Calculated properties

| Crystal | Symmetry | Method | Remark | Energy of mixing from Fr2Se3 and Fr2S3 in the Cmc21 structure [meV/atom] |
|---|---|---|---|---|
| Fr$_2$SeS$_2$ | Cmc2$_1$ | LDA+SOC | doubtful: it includes the strain energy of another functional's geometry | -0.611 |